{"compound": "low-density amorphous structure of InGaZnO₄ at 5.24 grams per cubic centimetre", "system": "O atom (bonded to 2 In and 1 Ga; 3.53 Å from the defect) at interstitial H (charge +1; as a hydroxyl; nearest metals Ga at 2.4 Å, In at 2.6 Å, Zn at 3.2 Å, Zn at 3.4 Å and Ga at 3.8 Å)", "method": "LAK on r2SCAN geometries", "remark": "such values missed their lab check; a learned potential made the glass; the structure isn't a minimum in HSE06", "¹⁷O quadrupole coupling constant (C_Q) [MHz]": 4.18}